First-principles data

Compound, Symmetry, Method, Result
Pb4CdSTe4, R3m, PBEsol, V/N 30.4 Å³/atom
Nb2TaC3 (niobium tantalum carbide), Immm, PET-MAD-S 1.6 (machine-learned potential), enthalpy of formation -0.71 eV atom⁻¹